DFT results

In7 Pd5 Sr1 (Imm2, orthorhombic) was studied in DFT-r2SCAN, where its L* (CIELAB colour) equals 81, its a* equals 1, its CIELAB b* equals 6 and its C* (CIELAB color) equals 6.
Al1 Be2 Li1 Se4 (I-42m, tetragonal) was studied in DFT-r2SCAN, where its effective mass of conduction electrons within the a–b plane equals 0.37 m₀ and its effective electron mass in the c direction equals 0.54 m₀.
Within r2SCAN+rVV10, CsAgPmCl5 (C2/c) is found to have an effective mass of electrons of 0.75 m₀.
Fr3OsF7 (P4/mbm) was studied in DFT-r2SCAN, where its μ_Os equals 1.02 μB.